Computed values

LDA gives a neutral scandium-on-indium antisite defect (Sc_In) in ScInN₂ [R3̄m, No. 166] (32-atom simulation cell, with respect to the elemental phases) (remark: doubtful: it includes the strain energy of another functional's geometry) a defect formation enthalpy ΔH_f of -4.33 eV.
LDA gives a neutral Bi vacancy (next to 6 Te) in Bi2Te2Se [R3m] (35-atom cell, from the pure elements) (remark: doubtful: it includes the strain energy of another functional's geometry) a defect formation enthalpy ΔH_f of 2.38 eV.
PBEsol predicts that a neutral carbon monovacancy (V_C) (site 1 of 3) in 6H-SiC (supercell of 48 atoms, under carbon-rich conditions) has a defect formation enthalpy ΔH_f of 3.97 eV.
PBE predicts that a neutral tungsten monovacancy (V_W) (site 2 of 2) in a sheet of W₂MoS₆ (27-atom simulation cell, with respect to the elemental phases) has a defect formation enthalpy ΔH_f of 6.80 eV.
r2SCAN predicts that a neutral zirconium monovacancy (V_Zr) in HfZrSi₂O₈ [I4̄, No. 82] (60-atom simulation cell, with respect to the elemental phases) (remark: doubtful: it includes the strain energy of another functional's geometry) has a defect formation enthalpy ΔH_f of 17.47 eV.
PET-OMat-S (machine-learned potential) gives a neutral titanium monovacancy (V_Ti) in cubic SrTiO₃ (40-atom simulation cell, with respect to the elemental phases) a defect formation enthalpy ΔH_f of 14.35 eV.
PBEsol gives a neutral Ta vacancy in LiGeTaO5 [C2/c] (32-atom cell, from the pure elements) a defect formation enthalpy ΔH_f of 19.26 eV.
LDA predicts that a neutral cadmium-on-gallium antisite defect (Cd_Ga) in CdZnGa₄O₈ [F4̄3m, No. 216] (28-atom simulation cell, with respect to the elemental phases) (remark: doubtful: it includes the strain energy of another functional's geometry) has a defect formation enthalpy ΔH_f of 4.15 eV.
PBE predicts that a neutral tungsten monovacancy (V_W) in a sheet of WS₂ (supercell of 36 atoms, under tungsten-rich conditions) has a defect formation enthalpy ΔH_f of 6.51 eV.
LDA predicts that a neutral H interstitial in β-Ge3N4 [P63/m] (28-atom cell, N-rich) (remark: doubtful: it includes the strain energy of another functional's geometry) has a defect formation enthalpy ΔH_f of 1.14 eV.
r2SCAN predicts that a neutral nitrogen monovacancy (V_N) in rock-salt InN [Fm3̄m, No. 225] (supercell of 32 atoms, under nitrogen-rich conditions) (remark: doubtful) has a defect formation enthalpy ΔH_f of 2.17 eV.
MACE-MPA-0 (machine-learned potential) gives a neutral Zn vacancy (site 3 of 5) in Mg2Zn5O7 [R3m] (42-atom cell, from the pure elements) a defect formation enthalpy ΔH_f of 4.69 eV.
PBE+D3(BJ) gives a neutral tungsten monovacancy (V_W) (site 3 of 3) in W₃MoSe₈ [Pmm2, No. 25] (24-atom simulation cell, with respect to the elemental phases) a defect formation enthalpy ΔH_f of 4.92 eV.
PET-MAD-S 1.6 (machine-learned potential) predicts that a neutral aluminum monovacancy (V_Al) (site 1 of 3) in WAl₅ [P6₃22, No. 182] (supercell of 36 atoms, under aluminum-rich conditions) has a defect formation enthalpy ΔH_f of 1.47 eV.
PBEsol gives a neutral native tellurium interstitial (Teᵢ) in α-GeTe (supercell of 32 atoms, under germanium-rich conditions) a defect formation enthalpy ΔH_f of 3.11 eV.
PBEsol gives a neutral zirconium-on-titanium antisite defect (Zr_Ti) in ZrTi₂N₃ [P3̄m1, No. 164] (24-atom simulation cell, with respect to the elemental phases) (remark: doubtful: it includes the strain energy of another functional's geometry) a defect formation enthalpy ΔH_f of 0.04 eV.
MS2 gives a neutral O interstitial in A15 Mo3Si [Pm-3n] (32-atom cell, Mo-rich) (remark: doubtful: it includes the strain energy of another functional's geometry) a defect formation enthalpy ΔH_f of 1.26 eV.
PBE gives a neutral phosphorus monovacancy (V_P) in In₄PAsSb₂ [R3m, No. 160] (32-atom simulation cell, with respect to the elemental phases) (remark: doubtful: it includes the strain energy of another functional's geometry) a defect formation enthalpy ΔH_f of 1.19 eV.
LDA predicts that a neutral zirconium monovacancy (V_Zr) in HfZrO₄ [P4̄m2, No. 115] (24-atom supercell at -0.75% equibiaxial strain parallel to (001), pure elements as reservoirs) has a defect formation enthalpy ΔH_f of 17.52 eV.
r2SCAN gives a neutral W vacancy in TaWS2Se2 [P3m1] (24-atom cell, from the pure elements) (remark: doubtful: it includes the strain energy of another functional's geometry) a defect formation enthalpy ΔH_f of 5.28 eV.
SevenNet-l3i5+D3(BJ) (machine-learned potential) gives a neutral Se-on-S antisite in Mo2SSe3 [P3m1] (24-atom cell, from the pure elements) a defect formation enthalpy ΔH_f of 0.42 eV.
LDA predicts that neutral hydrogen at an interstitial site (Hᵢ) in Mg₂MnB₆ [C2/m, No. 12] (27-atom simulation cell, with respect to the elemental phases) (remark: doubtful: it includes the strain energy of another functional's geometry) has a defect formation enthalpy ΔH_f of 0.68 eV.
PBEsol predicts that a neutral Ti vacancy in tetragonal BaTiO3 [P4mm] (30-atom cell, from the pure elements) has a defect formation enthalpy ΔH_f of 14.76 eV.
LDA predicts that a neutral bromine-on-silicon antisite defect (Br_Si) in Sr₄SiIBr₃ [P4̄3m, No. 215] (36-atom simulation cell, with respect to the elemental phases) has a defect formation enthalpy ΔH_f of -2.74 eV.
PBE+D3 predicts that a neutral N vacancy (next to 3 Cu) in CuGa2SiN4 [P-6m2] (32-atom cell, from the pure elements) (remark: doubtful: it includes the strain energy of another functional's geometry) has a defect formation enthalpy ΔH_f of -1.01 eV.
r2SCAN gives neutral lithium at an interstitial site (Liᵢ) in Cd₅ZnS₃Se₃ [P3m1, No. 156] (48-atom simulation cell, with respect to the elemental phases) a defect formation enthalpy ΔH_f of -0.18 eV.
TPSS predicts that a neutral oxygen monovacancy (V_O) (4-fold site) in MgTiO₃ [C2/m, No. 12] (30-atom simulation cell, with respect to the elemental phases) (remark: doubtful: it includes the strain energy of another functional's geometry) has a defect formation enthalpy ΔH_f of 5.59 eV.
PET-OMat-S (machine-learned potential) gives a neutral germanium-on-silicon antisite defect (Ge_Si) (next to 2 C) in Si₄C₃Ge [Amm2, No. 38] (32-atom simulation cell, with respect to the elemental phases) a defect formation enthalpy ΔH_f of 0.97 eV.
revPBE gives a neutral niobium-on-vanadium antisite defect (Nb_V) in Nb₂VTiN₄ [P3̄m1, No. 164] (32-atom simulation cell, with respect to the elemental phases) (remark: doubtful: it includes the strain energy of another functional's geometry) a defect formation enthalpy ΔH_f of 0.51 eV.
r2SCAN gives a neutral lanthanum monovacancy (V_La) in cubic Laves phase Mg₂La (supercell of 24 atoms, under lanthanum-rich conditions) a defect formation enthalpy ΔH_f of 2.16 eV.
PBEsol predicts that a neutral native indium interstitial (Inᵢ) in In₂ScGaO₆ [R3, No. 146] (40-atom simulation cell, with respect to the elemental phases) has a defect formation enthalpy ΔH_f of 5.95 eV.
TPSS gives a neutral native selenium interstitial (Seᵢ) in Mo₂S₃Se [Pmm2, No. 25] (24-atom simulation cell, with respect to the elemental phases) (remark: doubtful: it includes the strain energy of another functional's geometry) a defect formation enthalpy ΔH_f of 3.02 eV.